PET-OMat-S (machine-learned potential) run on TiCoGe (Pnma) finished: bulk elastic modulus = 156 GPa